Computed values

| formula | system | functional | near-Fermi-level density of states (DOS, window half-width ≈ 0.2 eV) [states/eV per atom] |
|---|---|---|---|
| hcp Ag (10-10) surface | 12.3 Å thick | GGA-PBEsol | 0.289 |